DFT results

Crystal & Symmetry & Case & Method & Remark & Result \\
\hline
α-quartz silica & - & interstitial Au atom (Auᵢ), N↑ − N↓ equivalent to 1 μB at q = 0 and 0 μB at q = -1, higher-lying local minimum at q = -1 & DD-r2SCAN & one charge is never the lowest (negative U) & generalized coordinate change ΔQ, charge states 0/-1 3.36 amu^½ Å; maximum ionic displacement between the 0 and -1 charge states 0.26 Å \\
monoclinic HfO2 & P21/c & F on O's site next to interstitial H, on the O site with 4 Hf neighbours at a mean 2.20 Å, net spin 1 μB at charge -1 and 0 μB at charge -2, in a metastable form at charge -1 & DD-r2SCAN & it has rearranged away from the named sites; one charge is never the lowest (negative U) & generalized coordinate change ΔQ, charge states -1/-2 2.90 amu^½ Å; maximum ionic displacement between the -1 and -2 charge states 0.21 Å \\
IGZO & P2/m & H-Sn pair (Hᵢ–Sn_Ga), cation-ordered cell, M = 1 μB at charge +1, M = 0 μB at charge 0, metastable structure in charge state +1 & HISS & one charge is never the lowest (negative U); the pair isn't bound at some charges & generalized coordinate change ΔQ, charge states +1/0 3.97 amu^½ Å; maximum ionic displacement between the +1 and 0 charge states 0.78 Å \\
β-Ga2O3 & C2/m & Ni on Ga's site, on the Ga site with 6 O neighbours at a mean 2.00 Å, net spin 0 μB at charge +1 and 1 μB at charge 0 & r²SCAN & - & generalized coordinate change ΔQ, charge states +1/0 1.60 amu^½ Å; maximum ionic displacement between the +1 and 0 charge states 0.16 Å \\
4H-SiC & P63mc & Ag on Si's site, on the hexagonal site of Si, net spin 1 μB at charge -2 and 0 μB at charge -3, in a metastable form at charge -3 & HSE & - & generalized coordinate change ΔQ, charge states -2/-3 0.60 amu^½ Å; maximum ionic displacement between the -2 and -3 charge states 0.04 Å \\
germanium & - & Ir at a substitutional site (IrGe), overall spin moment 1 μB when the defect charge is 0, 0 μB when it is -1 & HSE & the spin is unsure & generalized coordinate change ΔQ, charge states 0/-1 3.76 amu^½ Å; maximum ionic displacement between the 0 and -1 charge states 0.15 Å \\
wurtzite AlN & P63mc & Ge on N's site, net spin 1 μB at charge +4 and 2 μB at charge +3 & HISS & one charge is never the lowest (negative U); an unsure charge correction & generalized coordinate change ΔQ, charge states +4/+3 5.47 amu^½ Å; maximum ionic displacement between the +4 and +3 charge states 0.57 Å \\
β-silicon nitride & - & O-H pair (Oᵢ–Hᵢ), N↑ − N↓ equivalent to 1 μB at q = -2 and 0 μB at q = -3, higher-lying local minimum at q = -2 & HISS & one charge is never the lowest (negative U); the pair isn't bound at some charges & generalized coordinate change ΔQ, charge states -2/-3 1.82 amu^½ Å; maximum ionic displacement between the -2 and -3 charge states 0.44 Å \\
alpha-aluminum oxide & R3̄c & interstitial Ir atom (Irᵢ), N↑ − N↓ equivalent to 1 μB at q = 0 and 0 μB at q = -1, higher-lying local minimum at q = 0 & HISS & one charge is never the lowest (negative U) & generalized coordinate change ΔQ, charge states 0/-1 6.13 amu^½ Å; maximum ionic displacement between the 0 and -1 charge states 0.41 Å \\
silicon & - & interstitial Ca atom (Caᵢ), overall spin moment 0 μB when the defect charge is +2, 1 μB when it is +1 & HISS & - & generalized coordinate change ΔQ, charge states +2/+1 0.43 amu^½ Å; maximum ionic displacement between the +2 and +1 charge states 0.02 Å \\
gallium nitride & - & Nb substitutional on Ga (NbGa), overall spin moment 1 μB when the defect charge is +1, 2 μB when it is 0 & r²SCAN & one charge would lose its carrier to a band & generalized coordinate change ΔQ, charge states +1/0 1.29 amu^½ Å; maximum ionic displacement between the +1 and 0 charge states 0.10 Å \\
zinc-blende Si₀.₅Ge₀.₅ & - & Hg substitutional on Si (HgSi), atomically ordered alloy, net magnetization 2 μB/cell (q = 0), 1 μB/cell (q = -1) & HISS & the spin is unsure & generalized coordinate change ΔQ, charge states 0/-1 2.39 amu^½ Å; maximum ionic displacement between the 0 and -1 charge states 0.11 Å \\